Simulation summary

Compound, Symmetry, Case, Method, Mean outward shift of the defect site's first shell of neighbours [Å], Largest shift of a host atom [Å]
NbSnPt2S8, #12, "neutral tin-on-platinum antisite, cell size N_atoms = 24", r2SCAN+rVV10, 0.151, 0.158
Sr7Pd2Ag2, #44, "neutral silver-on-strontium antisite (next to 3 Ag), cell size N_atoms = 33", r²SCAN, -0.589, 0.863
MgCuP, F-43m, "neutral Cu-on-Mg antisite, 24-atom cell", r²SCAN, -0.079, 0.085
Y3IrNi2Al3, #157, "neutral nickel-on-yttrium antisite, cell size N_atoms = 27", r²SCAN, -0.141, 0.547
Ag2CrGaF8, #65, "neutral silver-site vacancy, cell size N_atoms = 24", r²SCAN, 0.026, 0.209
HCuTlSO5, P21/m, "neutral O vacancy (site 1 of 4), 36-atom cell", r²SCAN, -0.931, 1.005
V3C2, #167, "neutral carbon-site vacancy, cell size N_atoms = 40", r²SCAN, 0.008, 0.123
Ga4Al2P3As3, #6, "neutral phosphorus-on-arsenic antisite (site 2 of 3), cell size N_atoms = 24", r²SCAN, -0.053, 0.067